PBEsol gives Ba6SrCuSn8O24 (Amm2) a density of 6.88 g/cm³ and an energy above competing phases of 40 meV/atom.